trigonal Zr$_3$HfCN$_3$ in P3m1, No. 156 was studied in PET-OMAD-S (machine-learned potential), where its elastic constant C$_{44}$ equals 128.8 GPa and its Poisson's ratio (Hill) equals 0.233.
Within MACE-MPA-0 (machine-learned potential), Co4AgPd3 in R-3m is found to have an elastic constant C$_{44}$ of 65.39 GPa, a highest phonon frequency at q = 0 for the cell used in the calculation of 241.9 1/cm, a ΔH$_{mix}$ relative to CoAg (R-3m) and CoPd (R-3m) of 18.13 meV/atom, a Poisson's ratio (Hill) of 0.311, a polycrystalline P-wave velocity of 5.072 km s⁻¹ and a v$_t$ (polycrystal) of 2.658 km s⁻¹.
Within MACE-MPA-0+D3(BJ) (machine-learned potential), tetragonal ScSiGeNbO$_8$ in I-4m2, No. 119 is found to have an elastic constant C$_{44}$ of 70.05 GPa, a highest phonon frequency at q = 0 for the cell used in the calculation of 975.0 1/cm, a ΔH$_{mix}$ relative to ScSi$_2$NbO$_8$ (I-4m2) and ScGe$_2$NbO$_8$ (I-4m2) of 3.091 meV/atom, a Poisson's ratio (Hill) of 0.331, a polycrystalline P-wave velocity of 8.247 km s⁻¹ and a v$_t$ (polycrystal) of 4.145 km s⁻¹.
trigonal Sc$_2$Ge$_2$S$_5$ in P-3m1, No. 164 was studied in rVV10, where its elastic constant C$_{44}$ equals 13.86 GPa.
Within PET-MAD-S 1.6 (machine-learned potential), rhombohedral Al$_3$Ga$_2$As$_4$Sb in R3m, No. 160 is found to have an elastic constant C$_{44}$ of 34.54 GPa.
Within PBE, the indium gallium aluminum antimonide In2GaAlSb4 in P-42m (remark: doubtful) is found to have an elastic constant C$_{44}$ of 28.18 GPa, a Poisson's ratio (Hill) of 0.302 and an empirical Vickers hardness estimate of 2.865 GPa.
Within PBEsol, trigonal Si$_3$Ge$_2$Sn in P3m1, No. 156 (remark: doubtful) is found to have an elastic constant C$_{44}$ of 42.01 GPa, a Poisson's ratio (Hill) of 0.252 and an empirical Vickers hardness estimate of 6.470 GPa.
Within GFN1-xTB (tight binding), rhombohedral MoSi$_4$C$_5$ in R3m, No. 160 is found to have an elastic constant C$_{44}$ of 85.52 GPa.